At the DFT-PBEsol level, ordered GaAs0.8Sb0.2 (Imm2) (+0.5% equibiaxial strain in (010)) shows an a of 4.094 Å, a unit-cell parameter b of 20.29 Å, a cell parameter along the c axis of 5.768 Å, a density of 5.338 g cm⁻³, a mean nearest-neighbour (NN) spacing of 2.471 Å and a minimum first-shell distance around As of 2.452 Å. According to PBE+D3(BJ), ordered Mo0.25W0.75Te2 (Pm) (-2.4% [100] uniaxial strain) (remark: doubtful: the cells may differ in a second way, such as a distortion that only some of them made, so their differences needn't come from the stated change) has an a of 6.152 Å, a unit-cell parameter b of 3.501 Å, a cell parameter along the c axis of 13.64 Å, a density of 9.449 g cm⁻³, a mean nearest-neighbour (NN) spacing of 2.738 Å and a maximum distance from Te to its first-shell neighbors of 2.801 Å.